Simulation summary

* Rh2O3(II)-type Al2O3, (100) surface, 3.5 Å thick layer: DFT-HSE06 ionization potential (IP) 7.22 eV
* TiTa3NbC5 (Imm2), (010) surface, 6.7 Å thick layer: DFT (LDA) electron work function 3.70 eV